{"formula": "ordered Mg0.25Hg0.75Se0.5Te0.5", "sg": "#65", "xc": "PBEsol", "formation energy [eV per atom]": -0.25}
{"formula": "Mo2PtS6", "sg": "#164", "xc": "HSE06", "remark": "doubtful: it includes the strain energy of another functional's geometry", "formation energy [eV per atom]": -0.46}
{"formula": "KHf2PbSe6", "sg": "#15", "xc": "HSE06", "remark": "doubtful: it includes the strain energy of another functional's geometry", "formation energy [eV per atom]": -1.14}
{"formula": "GaAlPSb", "sg": "P3m1", "xc": "PET-OMAD-S (machine-learned potential)", "formation energy [eV per atom]": -0.19}
{"formula": "Zn6SnS3Se4", "sg": "#8", "xc": "MACE-MPA-0 (machine-learned potential)", "formation energy [eV per atom]": -0.56}
{"formula": "BePb3S4", "sg": "P-43m", "xc": "HSE06", "remark": "doubtful: it includes the strain energy of another functional's geometry", "formation energy [eV per atom]": -0.40}
{"formula": "B4N2PAs", "sg": "#8", "xc": "PBEsol", "formation energy [eV per atom]": -0.12}
{"formula": "ordered WRu3Si0.5Ge1.5", "sg": "#107", "xc": "MACE-MPA-0 (machine-learned potential)", "formation energy [eV per atom]": -0.23}
{"formula": "MgCd2Hg2Te5", "sg": "R3m", "xc": "PET-OMat-S+D3(BJ) (machine-learned potential)", "formation energy [eV per atom]": -0.33}
{"formula": "CoNiPt2", "sg": "#187", "xc": "SevenNet-l3i5 (machine-learned potential)", "formation energy [eV per atom]": -0.02}
{"formula": "U2Co2Ga", "sg": "#127", "xc": "LDA", "formation energy [eV per atom]": -0.22}
{"formula": "YLuNi2In4", "sg": "Amm2", "xc": "PBEsol", "formation energy [eV per atom]": -0.48}
{"formula": "Bi2Sb2S3", "sg": "#166", "xc": "rev-vdW-DF2", "formation energy [eV per atom]": -0.33}
{"formula": "LiTaO2", "sg": "P3m1", "case": "P3m1 order with 25% unlike pairs", "xc": "MACE-MPA-0 (machine-learned potential)", "formation energy [eV per atom]": -1.94}
{"formula": "HgBe3S3Te", "sg": "#156", "xc": "PET-MAD-S 1.6+D3(BJ) (machine-learned potential)", "formation energy [eV per atom]": -0.68}
{"formula": "V6Ga2C", "sg": "P4/mmm", "xc": "RPA@r2SCAN", "formation energy [eV per atom]": -0.33}